Simulation summary

the reaction Rh(acac)(CO)2* + O* → Rh(CH3C(O)CHC(CH2)O)(CO)2* + OH* on Rh(211) precovered with 7.9 O per nm², 1.78 nm² cell, acac: acetylacetonate by r2SCAN+rVV10//rev-vdW-DF2 (remark: the same calculation in rev-vdW-DF2 missed its lab check on clean surfaces' barriers; the barrier may be too high, as the path starts above the reactants' lowest state; the layer rearranges into a higher form than its reference, and a lower one may exist; the slab's lower magnetic state isn't used; it binds differently on the clean surface; the clean surface's cell may differ in width) → change in apparent activation energy relative to the clean surface, both measured from the gas phase 3.29 eV
reaction Ru(dmbd)(CO)3* → Ru(CH3C(CH2)C(CH2)CH2)(CO)3* + H* on Ru(10-15) precovered with 1.2 dmbd per nm², 1.69 nm² cell, dmbd: 2,3-dimethylbutadiene by rev-vdW-DF2 (remark: this method missed its lab check on clean surfaces' barriers; the clean surface was searched harder than the layer; it binds differently on the clean surface) → change in apparent activation energy relative to the clean surface, both measured from the gas phase 0.96 eV
the reaction Mo((CH3)3CN)2(N(CH3)2)2* → Mo((CH3)3CN)(N(CH3)2)2* + (CH3)3CN* on Mo(321) precovered with 5.4 Al per nm², 1.67 nm² cell by rev-vdW-DF2 (remark: this method missed its lab check on clean surfaces' barriers; the clean surface's value is doubtful) → change in apparent activation energy relative to the clean surface, both measured from the gas phase 1.68 eV
H2O* → OH* + H* on EtCp-precovered Ir(211) (1.6 EtCp/nm²), 1.82 nm² cell by rev-vdW-DF2 (remark: this method missed its lab check on clean surfaces' barriers; the clean surface's cell may differ in width) → change in apparent activation energy relative to the clean surface, both measured from the gas phase -0.02 eV